Computed values

## rhombohedral perovskite BiAlO3
DFT-r2SCAN results
distance to the next valence band: 0.26 eV

## K2TlAs (P21/m)
r²SCAN+rVV10 results
distance to the next valence band: 0.11 eV

## Y2TeO6 (P321)
DFT-r2SCAN results
distance to the next valence band: 0.02 eV

## Ra3In2O5F2 (I4/mmm)
DFT-r2SCAN results
distance to the next valence band: 0.00 eV

## Ruddlesden-Popper Ba2ZrS4
r²SCAN+rVV10 results
distance to the next valence band: 0.12 eV

## C16H13FN2O2 (P-1)
r²SCAN+rVV10 results
distance to the next valence band: 0.14 eV

## RbInThBr6 (P-31c)
r²SCAN+rVV10 results
distance to the next valence band: 0.00 eV

## KSmSe2 (R-3m)
r²SCAN+rVV10 results
distance to the next valence band: 0.00 eV